[PET-OMat-S (machine-learned potential)] Co2PtAl4 (space group R3m), R3m order with 75% unlike pairs: polycrystalline transverse sound velocity = 3.384 km s⁻¹, elastic-constant Debye temperature TD = 466.4 K
[Stillinger-Weber (force field)] Hg4Te2SSe (space group Cm): bulk modulus = 49 GPa
[MS-PBEl] Zn₄CdMgSe₆ (space group P3m1, No. 156), -0.75% [11̄00] uniaxial strain: theoretical direct band gap = 1.293 eV
[PBEsol] Cu₂Pd₆B (space group Fm3̄m, No. 225), (001) biaxial strain, ε = +2%: DOS within ~0.2 eV of EF = 0.619 states/eV per atom, ⟨σ∥⟩ (tension positive) = 2.456 GPa
[PBEsol] RuSc₆Te₂ (space group P6̄2m, No. 189), -2.25% [11̄00] uniaxial strain: volume per atom = 21.3 Å³ per atom
[PBEsol+DMFT] Cr₈N (space group P4₂/mnm, No. 136): largest paramagnetic-state d-shell local moment at long times = 0.377 μB, largest instantaneous d-shell moment m_inst = 2.027 μB, quasiparticle mass renormalization = 1.376
[PBEsol] PbS (space group I4/mmm, No. 139): median of the optical transition energies = 2.741 eV
[PBEsol] Ni₂PtCoFe₂ (space group P4mm, No. 99): unit cell dimension a = 2.569 Å, cell parameter along the c axis = 10.56 Å, volumetric mass density = 11.51 g cm⁻³, average distance from each atom to its closest neighbor = 2.496 Å